r²SCAN+rVV10 predicts that the (001) surface of TiSiSe (No. 139) has a surface energy of 0.24 J/m2.